formula  system  functional  remark  ¹³⁹La Fermi contact hyperfine coupling [MHz]  lanthanum-139 axial hyperfine parameter b (with A∥ = a + 2b) [MHz]
hexagonal La₂O₃  substitutional N impurity at the O site paired with a substitutional N impurity at the O site, charge +1, spin 1/2, on the O site with 6 La at a mean 2.73 Å and the O site with 4 La at a mean 2.39 Å, about Cs symmetry, nucleus: La with 6 O at 2.35 to 2.78 Å and 1 N at 2.65 Å, 2.65 Å from the atom with the most spin  r2SCAN on HSE06 geometries  this charge is never the stable one; the isotropic part lacks core polarization  64.8  13.4